First-principles data

lithium monoarsenide (LiAs) (space group No. 14) by HSE06 + SOC → undoped Seebeck coefficient at 600 K 125 μV/K, undoped Seebeck coefficient at 900 K 116 μV/K